Calculated properties

| Crystal | Symmetry | Method | Result |
|---|---|---|---|
| Y2MgPt4Al3 | P-4m2 | r2SCAN meta-GGA | electrons per atom (filled shells, Y 4d) 2.0; band centre from the Fermi level (filled shells, Y 4d) -2.75 eV; electrons per atom (filled shells, Pt 5d) 9.1; band centre from the Fermi level (filled shells, Pt 5d) -3.98 eV; electrons per atom (filled shells, Al 3p) 2.4; band centre from the Fermi level (filled shells, Al 3p) -3.48 eV |
| Pd2NiAl | Fm-3m | r2SCAN meta-GGA | states at the Fermi level 0.58 per eV per atom |
| CuAsTeSe | R3m | r2SCAN+rVV10 | nearest neighbours (Cu–Se) 2.42 Å; nearest neighbours (As–Te) 2.58 Å |
| La₅GeBi₂ | Pnma | r2SCAN+rVV10 | formation energy -0.99 eV per atom |
| TiP | P63/mmc | r2SCAN meta-GGA | colour CIELAB (L*) 75; colour CIELAB (a*) 2; colour CIELAB (b*) 4; colour CIELAB (C*) 5 |
| TaWB | Cmcm | r2SCAN meta-GGA | shear modulus 194 GPa; Young's modulus 481 GPa; Poisson ratio 0.24; density 16.2 g/cm³; hydrostatic bulk modulus 309 GPa; universal anisotropy index 0.04 |
| Ba₅AlRh₂O₁₁ | Pnma | r2SCAN meta-GGA | electron effective mass 11.00 electron masses |
| C₇H₉N₃O₂ | P1̄ | r2SCAN+rVV10 | hole mass (at 5° from [1−10]) 3.1 m_e; hole mass (at 19° from c) 49 m_e |
| Bi₄HgSeS₆ | C2/m | r2SCAN+rVV10 | volume 25.8 Å³ per atom |
| Mo₃N₂ | R3̄c | r2SCAN meta-GGA | bulk modulus 332 GPa |
| C₂₂H₂₆O₄ | P1̄ | r2SCAN+rVV10 | distance to the next valence band 0.04 eV |
| RbCd4As3 | R-3m | r2SCAN+rVV10 | bulk over shear modulus 1.91; longitudinal sound speed 3.46 km/s; transverse sound speed 1.92 km/s; mean sound speed 2.14 km/s; Debye temperature 213 K; minimum lattice thermal conductivity 0.45 W/(m K) |
| LiBa₂As₂ | C2/m | r2SCAN+rVV10 shifted to the HSE06 gap | calculated onset above band gap 0.29 eV; onset of direct absorption at 10 per μm 1.80 eV; direct absorption at 589 nm 19 per μm; efficiency of an ideal solar cell 0.5 μm thick by direct absorption 25.0 % |
| C₅H₅O₂N₃ | P2₁/m | r2SCAN+rVV10 | energy above hull 375 meV/atom; cohesive energy 4.81 eV/atom; density 1.68 g/cm³ |
| Ca₃Au₂In₉ | Immm | r2SCAN meta-GGA | mean Bader charge (Ca) 1.38 e; mean Bader charge (Au) -1.04 e; mean Bader charge (In) -0.23 e |
| C₁₂H₁₀Ho₂O₁₆ | P1̄ | r2SCAN+rVV10 | nearest neighbours (H–O) 0.97 Å; nearest neighbours (H–C) 1.09 Å; nearest neighbours (C–O) 1.24 Å; nearest neighbours (C–C) 1.39 Å; nearest neighbours (Ho–O) 2.27 Å |